Computed values

Si(100)-(2×1), with one NH2 and one H on each dimer, and every NH2 on the same side of the row, band of the umbrella of CH3 bonded to Si (3 modes per cell) at the reacting site after the step N-H* + SiMe3(NMe2) → N-SiMe3* + HNMe2, 1.2 nm² cell / rev-vdW-DF2 (remark: the product may have lower forms) / ω_harm (intensity-weighted mean): 1231 cm^-1
alpha-cristobalite SiO2 (101) surface carrying 4.9 × 10¹⁴ single silanols/cm², band of the antisymmetric deformation of CH3 bonded to Si (4 modes per cell) at the reacting site after the step O-H* + SiMe2(NMe2)2 → O-SiMe2(NMe2)* + HNMe2, cell area 1.6 nm² / rev-vdW-DF2 (remark: such values missed their lab check in r2SCAN+rVV10; the product may have lower forms) / ω_harm (intensity-weighted mean): 1406 cm^-1